Calculated properties

the Sc–W pair (neutral atoms, isolated) (positive sign corresponds to δ+ on W, lowest electronic state obtained) was studied in scalar-relativistic r2SCAN, where its electric dipole moment μ(r = 1.3 Å) equals -0.53 D, its electric dipole moment μ(r = 1.4 Å) equals -1.05 D, its electric dipole moment μ(r = 1.5 Å) equals -1.55 D, its electric dipole moment μ(r = 1.6 Å) equals -4.53 D, its electric dipole moment μ(r = 1.8 Å) equals -4.14 D and its electric dipole moment μ(r = 2 Å) equals -3.51 D.